At the G0W0@ωB97X-D3(BJ)//ωB97X-D3(BJ) level, gaseous WOCl (name: chlorooxotungsten) (remark: not checked against measurements) shows an IE of occupied level 7, numbered from the top with degenerate levels merged of 12.5 eV, an IE of occupied level 8, numbered from the top with degenerate levels merged of 12.8 eV, an IE of occupied level 9, numbered from the top with degenerate levels merged of 13.5 eV, an IE of occupied level 10, numbered from the top with degenerate levels merged of 13.7 eV, an IE of occupied level 11, numbered from the top with degenerate levels merged of 14.5 eV and an IE of occupied level 12, numbered from the top with degenerate levels merged of 24.9 eV.
According to G0W0@ωB97X-D3(BJ)//ωB97X-D3(BJ), gaseous Se(OMe)2 (name: dimethoxoselenium) has an IE of occupied level 7, numbered from the top with degenerate levels merged of 16.2 eV and an IE of occupied level 8, numbered from the top with degenerate levels merged of 16.7 eV.
At the G0W0@ωB97X-D3(BJ)//ωB97X-D3(BJ) level, gaseous ClNO2 (name: nitryl chloride) shows an IE of occupied level 7, numbered from the top with degenerate levels merged of 19.7 eV and an IE of occupied level 8, numbered from the top with degenerate levels merged of 19.7 eV.
According to G0W0@ωB97X-D3(BJ)//ωB97X-D3(BJ), gaseous nBuSH (name: 1-butanethiol) has an IE of occupied level 7, numbered from the top with degenerate levels merged of 15.0 eV, an IE of occupied level 8, numbered from the top with degenerate levels merged of 15.6 eV, an IE of occupied level 9, numbered from the top with degenerate levels merged of 16.2 eV and an IE of occupied level 10, numbered from the top with degenerate levels merged of 19.3 eV.
According to G0W0@ωB97X-D3(BJ)//ωB97X-D3(BJ), gaseous W(CO)4(PF3) (name: tetracarbonyl(trifluorophosphine)tungsten) (remark: not checked against measurements) has an IE of occupied level 7, numbered from the top with degenerate levels merged of 15.5 eV, an IE of occupied level 8, numbered from the top with degenerate levels merged of 15.8 eV, an IE of occupied level 9, numbered from the top with degenerate levels merged of 16.0 eV, an IE of occupied level 10, numbered from the top with degenerate levels merged of 16.0 eV, an IE of occupied level 11, numbered from the top with degenerate levels merged of 16.1 eV and an IE of occupied level 12, numbered from the top with degenerate levels merged of 16.5 eV.
According to G0W0@ωB97X-D3(BJ)//ωB97X-D3(BJ), gaseous InMe2(NMe3) (name: dimethyl(trimethylamine)indium) (remark: not checked against measurements) has an IE of occupied level 7, numbered from the top with degenerate levels merged of 12.2 eV, an IE of occupied level 8, numbered from the top with degenerate levels merged of 13.0 eV, an IE of occupied level 9, numbered from the top with degenerate levels merged of 13.2 eV, an IE of occupied level 10, numbered from the top with degenerate levels merged of 13.7 eV, an IE of occupied level 11, numbered from the top with degenerate levels merged of 14.0 eV and an IE of occupied level 12, numbered from the top with degenerate levels merged of 14.8 eV.
According to G0W0@ωB97X-D3(BJ)//ωB97X-D3(BJ), gaseous AlH(SiMe3) (name: hydrido(trimethylsilyl)aluminium) (remark: not checked against measurements) has an IE of occupied level 7, numbered from the top with degenerate levels merged of 13.7 eV, an IE of occupied level 8, numbered from the top with degenerate levels merged of 13.9 eV, an IE of occupied level 9, numbered from the top with degenerate levels merged of 14.4 eV, an IE of occupied level 10, numbered from the top with degenerate levels merged of 14.7 eV, an IE of occupied level 11, numbered from the top with degenerate levels merged of 15.7 eV and an IE of occupied level 12, numbered from the top with degenerate levels merged of 22.0 eV.
According to G0W0@ωB97X-D3(BJ)//ωB97X-D3(BJ), gaseous CoCl2(OH) (name: dichloro(hydroxo)cobalt) (remark: not checked against measurements) has an IE of occupied level 7, numbered from the top with degenerate levels merged of 12.3 eV, an IE of occupied level 8, numbered from the top with degenerate levels merged of 12.4 eV, an IE of occupied level 9, numbered from the top with degenerate levels merged of 12.5 eV, an IE of occupied level 10, numbered from the top with degenerate levels merged of 13.0 eV, an IE of occupied level 11, numbered from the top with degenerate levels merged of 13.1 eV and an IE of occupied level 12, numbered from the top with degenerate levels merged of 13.4 eV.
According to G0W0@ωB97X-D3(BJ)//ωB97X-D3(BJ), gaseous RhCp(C2Me2)(CO) (name: (2-butyne)(carbonyl)(cyclopentadienyl)rhodium) (remark: not checked against measurements) has an IE of occupied level 7, numbered from the top with degenerate levels merged of 10.7 eV, an IE of occupied level 8, numbered from the top with degenerate levels merged of 10.8 eV, an IE of occupied level 9, numbered from the top with degenerate levels merged of 13.1 eV, an IE of occupied level 10, numbered from the top with degenerate levels merged of 13.6 eV, an IE of occupied level 11, numbered from the top with degenerate levels merged of 14.0 eV and an IE of occupied level 12, numbered from the top with degenerate levels merged of 14.5 eV.
At the G0W0@ωB97X-D3(BJ)//ωB97X-D3(BJ) level, gaseous AsH2(NHtBu) (name: (tert-butylamino)arsine) shows an IE of occupied level 7, numbered from the top with degenerate levels merged of 13.3 eV, an IE of occupied level 8, numbered from the top with degenerate levels merged of 14.1 eV, an IE of occupied level 9, numbered from the top with degenerate levels merged of 14.4 eV, an IE of occupied level 10, numbered from the top with degenerate levels merged of 15.3 eV, an IE of occupied level 11, numbered from the top with degenerate levels merged of 16.1 eV and an IE of occupied level 12, numbered from the top with degenerate levels merged of 18.3 eV.
At the G0W0@ωB97X-D3(BJ)//ωB97X-D3(BJ) level, gaseous RhCp(NCMe) (name: (acetonitrile)(cyclopentadienyl)rhodium) (remark: not checked against measurements) shows an IE of occupied level 7, numbered from the top with degenerate levels merged of 11.9 eV, an IE of occupied level 8, numbered from the top with degenerate levels merged of 13.1 eV, an IE of occupied level 9, numbered from the top with degenerate levels merged of 13.5 eV, an IE of occupied level 10, numbered from the top with degenerate levels merged of 14.0 eV, an IE of occupied level 11, numbered from the top with degenerate levels merged of 14.1 eV and an IE of occupied level 12, numbered from the top with degenerate levels merged of 14.5 eV.
According to G0W0@ωB97X-D3(BJ)//ωB97X-D3(BJ), gaseous Si(OMe)2(OiPr) (name: isopropoxodimethoxosilicon) (remark: not checked against measurements) has an IE of occupied level 7, numbered from the top with degenerate levels merged of 12.1 eV, an IE of occupied level 8, numbered from the top with degenerate levels merged of 12.5 eV, an IE of occupied level 9, numbered from the top with degenerate levels merged of 12.9 eV, an IE of occupied level 10, numbered from the top with degenerate levels merged of 13.5 eV, an IE of occupied level 11, numbered from the top with degenerate levels merged of 13.8 eV and an IE of occupied level 12, numbered from the top with degenerate levels merged of 13.9 eV.